DFT results

[rev-vdW-DF2] CH3F* → CH3* + F* on the Si-terminated Mo5Si3(110) surface (remark: a structure isn't fully relaxed): d(C–F) at the transition state for the bond being cleaved = 2.07 Å, ν_imag of the transition state (magnitude, slab frozen) = 172 cm-1, Q_ads^TS (Bader, net) = -0.48 e, zero-point energy correction to the forward activation energy = -0.12 eV